First-principles data

W2MoO9 (Cmmm); PET-MAD-S 1.6 (machine-learned potential); bulk elastic modulus: 167 GPa
MgZn4S5 (R3m); DFT-PBE; bulk elastic modulus: 66 GPa
NbWSe2Te2 (P3m1); optB88-vdW; bulk elastic modulus: 40 GPa
zinc blende cadmium sulfide (F-43m); PET-OMAD-S+D3(BJ) (machine-learned potential); bulk elastic modulus: 65 GPa [experiment: CdS (wurtzite, P63mc): bulk modulus = 62.7 GPa]
SnGeSi2O8 (Pmmm); rigid-ion Morse (force field); bulk elastic modulus: 278 GPa
C3Si3N8 (R3); PET-OMat-S+D3(BJ) (machine-learned potential); bulk elastic modulus: 224 GPa
Ba2HfZrN4 (P4mm); MACE-MPA-0 (machine-learned potential); bulk elastic modulus: 107 GPa
Ga3In3As2Sb4 (Cm); PET-OMAD-S (machine-learned potential); bulk elastic modulus: 47 GPa
SiGe (Cm); DFT-PBEsol; bulk elastic modulus: 82 GPa
Cu2HgSnSe4 (I-4); PBEsol+D3(BJ); bulk elastic modulus: 64 GPa
W2Mo2S7Se (Pm); GFN1-xTB (tight binding); bulk elastic modulus: 56 GPa
RuNi3Si8 (P4/mmm); MACE-MPA-0 (machine-learned potential); bulk elastic modulus: 167 GPa
LiMg2 (P-62m); MEAM (force field); bulk elastic modulus: 26 GPa
tungsten (W); SCAN; bulk elastic modulus: 341 GPa [experiment: bulk modulus = 323.2 GPa (298 K, isothermal)]
AgCuSn (P3m1); MACE-MPA-0 (machine-learned potential); bulk elastic modulus: 64 GPa
Ni4GeSi3 (Pm); MACE-MPA-0 (machine-learned potential); bulk elastic modulus: 157 GPa
B2 AuMn (Pm-3m); DFT-PBE (remark: not the ground state); bulk elastic modulus: 117 GPa
Ga3Al3P5As (Pmm2); GFN1-xTB (tight binding); bulk elastic modulus: 60 GPa
germanium-III; DFT (r2SCAN); bulk elastic modulus: 64 GPa [experiment: bulk modulus = 76 GPa (Ge-III, st12, pressure derivative fixed at 5, compression)]
α-tungsten trioxide (P4/nmm); DFT-PBE; bulk elastic modulus: 150 GPa [experiment: WO3 (P21/c): bulk modulus = 27 GPa]
TiBiFe2O6 (R3); CHGNet 0.3.0 (machine-learned potential); bulk elastic modulus: 110 GPa
ZrNbSi2 (Pmc21); PET-OMAD-S (machine-learned potential); bulk elastic modulus: 155 GPa
Pb2GaNbO6 (P4/mmm); DFT-PBEsol; bulk elastic modulus: 179 GPa
HfMoN2 (P-6m2); PET-OMAD-S (machine-learned potential); bulk elastic modulus: 240 GPa